- Al2BaIr2 (No. 129): r2SCAN reflectance (450 nm) 55 %, reflectance (550 nm) 52 %, reflectance (633 nm) 55 %, reflectance (650 nm) 55 %
- InTi6Zn (No. 123): r2SCAN reflectance (450 nm) 51 %, reflectance (550 nm) 54 %, reflectance (633 nm) 58 %, reflectance (650 nm) 58 %